Calculated properties

Formula, Space group, System, lab value, Theory, Remark, Theoretical bandgap [eV]
TiW3, P2/m, under uniaxial strain of -1.5% in the [001] direction, -, PBEsol, -, 0.00
GeSi9, Cm, "+2% [010] uniaxial strain, lateral dimensions fixed", -, PBE, -, 0.43
ScInAl2N4, I-42m, -, -, PBE, -, 2.50
GdRh5, P6/mmm, -, -, PBE+U, doubtful, 0.00
wurtzite cadmium(II) sulfide, -, under uniaxial strain of -1.6% in the [11-20] direction, unstrained CdS (P63mc): band gap 2.42 eV (bulk), PBE0, -, 2.68
cesium monoxide (Cs2O), P6_3/mmc, -, Cs2O (R-3m): band gap 2.0 eV (n-type), PBE, -, 0.76
InGa2B2N5, I-4m2, -, -, LDA, -, 1.71
SnSi3Ge4, P-4m2, "+1.6% uniaxial strain along [001], other dimensions held", -, PBE, -, 0.19